DFT results

F/2H-WSe2 (adatom on a free-standing monolayer, εxx = εyy = +4%)
functional: dielectric-dependent range-separated hybrid r2SCAN
remark: such values missed their lab check
(0/-) thermodynamic transition level above the valence band edge: 1.05 eV
(0/-) thermodynamic transition level below the conduction band edge: 0.91 eV
vacuum-aligned ε(0/-1): -4.80 eV

interstitial H near the HfO2–GaAs(001) interface (Ga-terminated GaAs), 0.7 Å into the amorphous HfO2 from interface 2, the lower cation-terminated (001) face of GaAs against HfO2, bonded to 1 O at charge +1, bonded to 1 O at charge -1
functional: HISS
remark: one site in one model; one charge is only metastable; the H stays a proton, with its electrons on the stack's own atoms; the same calculation in HSE06 missed its lab check
thermodynamic charge transition level ε(+1/0) referenced to the GaAs valence band maximum: 2.17 eV
thermodynamic charge transition level ε(+1/-1) referenced to the GaAs valence band maximum: 1.70 eV

Mo(CH2CHCHCH2)3 on the (110) surface of molybdenum precovered with 9.1 NH species per nm², 1.75 nm² cell
functional: RPBE//rev-vdW-DF2
remark: the same calculation in rev-vdW-DF2 missed its lab check on clean surfaces; an adsorbed state may be short-lived; the layer has a lower arrangement that the search missed; the clean surface was searched harder than the layer; it binds differently on the clean surface
shift in adsorption energy vs. the clean surface (positive if weaker): 4.10 eV

quartz (silicon dioxide) in P3221, interstitial Li atom, charge +1, C2 symmetry
functional: PBEsol at r2SCAN's lattice
mean separation of the defect's lithium atom from 4 neighbouring oxygen atoms: 1.956 Å

non-crystalline La2Si2O7, reaction La-O + H2S → La-SH + H-O of one molecule with one La-O bond, at one 2.43 Å bond picked as typical, with the attacked La bonded to 6 O, and the leaving O to 1 Si and 2 La at angles of 116° and 136° to the bond, at the transition state
functional: r2SCAN+rVV10
remark: a learned potential made the glass; other bonds change too; the attacked bond doesn't fully break; a higher saddle may lie on the way
La–O distance for the scissile bond (attacked to departing atom): 2.94 Å
d(La–S) between the attacked atom and the S from the molecule: 3.10 Å
d(S_molecule–H_transferred): 1.79 Å
O···H distance (leaving atom to transferred atom): 1.06 Å

bare AlN(10-10) surface, band of the C-H stretch of CH3 bonded to N (the 4th highest in wavenumber of 6 such; 2 modes per cell) at the reacting site after the step Hf(NMe2)4 → Hf(NMe2)3* + NMe2*, 0.9 nm² cell
functional: GGA-PBEsol
remark: not checked against measurements; the product may have lower forms; rough, from few k-points
IIR per cell (in-plane, x + y): 24 km/mol

hexagonal lanthana in P-3m1, La-site Fe, charge +1, spin 3, about Cs symmetry
functional: DD-PBE0 on HSE06 geometries
total spin population on the Fe atoms: 4.16 electrons
total spin population on the La atoms: 0.02 electrons
total spin population on the O atoms: 1.81 electrons

BH2OC(CF3)(CHC(CF3)(O))* → hfac* + BH2* on Rh(100), hfac: hexafluoroacetylacetonate
functional: r2SCAN+rVV10//rev-vdW-DF2
remark: the same calculation in rev-vdW-DF2 missed its lab check; a lower, chelated state may have been missed
activation energy (Ea) relative to the adsorbed reactant state: 0.57 eV

initially bare α-MoO3(010), after adsorbing 3.1 HCl per nm², 1.29 nm² cell
functional: r2SCAN+rVV10
remark: a rebuilt layer, which a real surface needn't reach; the slab may be too thin
HOMO level of the slab's upper half relative to vacuum: -7.91 eV
LUMO level of the upper half of the slab relative to vacuum: -6.31 eV

sapphire (aluminum oxide), O–Y defect pair (O_{i}–Y_{Al}), charge +2, spin 1, about C1 symmetry, nucleus: Al with 6 O at 1.80 to 2.04 Å, 3.19 Å from the atom with the most spin
functional: DD-PBE0 on HSE06 geometries
remark: the isotropic part lacks core polarization
a_iso(²⁷Al): 6.78 MHz
b(²⁷Al) = (A∥ − A_iso)/2: 2.01 MHz

beta-Ga2O3 in C2/m, Ca on Ga's site next to Fe on Ga's site, in its lowest form at each charge
functional: DD-r2SCAN
remark: the supercell may bias an open shell's anisotropy; not checked against measurements
change in formation energy per unit tensile biaxial strain in the (001) plane for charge state -1 with the Fermi level at the valence band maximum: -276 meV/%
strain coefficient of the formation energy for uniaxial stress along [100], tension positive, charge state q = -1, EF = VBM: -61 meV/%

monoclinic zirconium dioxide, C–C defect pair (C_{O}–C_{O}), charge +1, at a 3-fold site of O, C1 symmetry, local vibrational mode: the only one, mainly a stretch of C-C
functional: r²SCAN
remark: its lab check passed, but had no case like this
change in harmonic wavenumber when both of the defect's carbon-12 atoms are replaced by carbon-13: -64.9 1/cm